Simulation summary

Chemical (antisite) disorder in VSi2 [P6_222] (long-range order 0.76, with 1 for full order and 0 for random, initialized ferromagnetically, frozen ions, averaged over crystal directions) was studied in r2SCAN + Kubo-Greenwood on PBEsol geometries (remark: not checked against measurements; the host has few or slow carriers, so it may be off severalfold; this functional tends to overestimate metals' moments), where its residual resistivity ρ_↑ of the spin channel parallel to the initial magnetic moments equals 440 micro-ohm cm and its residual resistivity ρ_↓ of the spin channel antiparallel to the initial magnetic moments equals 420 micro-ohm cm.

amorphous Co50Ti50 (melt-quenched, begun with parallel moments, atoms at rest) was studied in PBEsol + Kubo-Greenwood (remark: this method missed its lab check on glasses; a learned potential made the glass), where its ρ0 of the parallel-spin channel alone, relative to the starting moments equals 340 micro-ohm cm and its ρ0 of the antiparallel-spin channel alone, relative to the starting moments equals 340 micro-ohm cm.

A random distribution of silicon vacancies in TiSi [Pnma] (defect site fraction 12.0/100 overall, 24% on Si sites, FM initial guess, static ions, mean over x, y and z) was studied in PBEsol + Kubo-Greenwood (remark: may be somewhat high, as the method gives the perfect crystal a resistivity too; the host has few or slow carriers, so it may be off severalfold; the lattice partly rebuilt itself on relaxing; a cell changed shape, which a film might not allow; not fully relaxed; relaxed without spin), where its residual resistivity ρ_↑ of the spin channel parallel to the initial magnetic moments equals 360 micro-ohm cm and its residual resistivity ρ_↓ of the spin channel antiparallel to the initial magnetic moments equals 360 micro-ohm cm.

Within PBEsol + Kubo-Greenwood, non-crystalline Co65W35 (melt-quench structure, spins initialised parallel, frozen ions) (remark: this method missed its lab check on glasses; not fully relaxed; a learned potential made the glass) is found to have a ρ0 of the parallel-spin channel alone, relative to the starting moments of 240 micro-ohm cm and a ρ0 of the antiparallel-spin channel alone, relative to the starting moments of 250 micro-ohm cm.

Within LDA + Kubo-Greenwood on PBEsol geometries, randomly distributed substitutional Mn on Ru sites in Ru [P6_3/mmc] (concentration of 12.0 per 100 lattice sites, magnetic moments initialized parallel, no lattice vibrations, isotropic average) (remark: the extrapolation to zero broadening is over 20% unsure; functionals differ widely on it) is found to have a residual resistivity ρ_↑ of the spin channel parallel to the initial magnetic moments of 6.0 micro-ohm cm and a residual resistivity ρ_↓ of the spin channel antiparallel to the initial magnetic moments of 6.0 micro-ohm cm.

Within PBEsol + Kubo-Greenwood, randomly distributed substitutional Mo on Si sites in MoSi2 [I4/mmm] (defect site fraction 5.8/100 overall, 9% on Si sites, FM initial guess, static ions, mean over x, y and z) (remark: the true value may be far higher, owing to localization; the host has few or slow carriers, so it may be off severalfold; run without spin, though such a defect may be magnetic; relaxed without spin) is found to have a residual resistivity ρ_↑ of the spin channel parallel to the initial magnetic moments of 790 micro-ohm cm and a residual resistivity ρ_↓ of the spin channel antiparallel to the initial magnetic moments of 790 micro-ohm cm.